Simulation summary

## Zn₃Cd₂S₃Te₂ (R3m), Sb_Te center (site 2 of 2), 1 out of 8
PBEsol results
substitutional energy: 1.31 eV

## ZnAgMg₂ (Fm-3m), Cu_Ag center, 1 out of 8
PBE+D3 results
remark: doubtful: it includes the strain energy of another functional's geometry
substitutional energy: 0.87 eV

## rutile-type iridium oxide, H_O center, 1 out of 16
r²SCAN results
substitutional energy: 2.87 eV

## ordered Ta₀.₅Nb₀.₅N (Cmc2₁), Ti_Ta center, 1 out of 8
PBEsol results
substitutional energy: -0.55 eV